Calculations on a Si dangling bond (backed by three O) with B in place of the Si near the interface of SiO2 on Si(110) (4.3 Å into the amorphous SiO2 from interface 2) with HISS (remark: one site in one model; shallow levels aren't counted) yield a stable charge state throughout the Si band gap of 0.00 e.